Computed values

Cu_i in amorphous GeS2, Fermi level at mid-gap by r2SCAN+rVV10 on r2SCAN geometries (remark: not checked against measurements; a learned potential made the glass; no lower charge was tried; the guest binds to a flaw of the glass in some cells) => thermodynamically stable charge state -1 e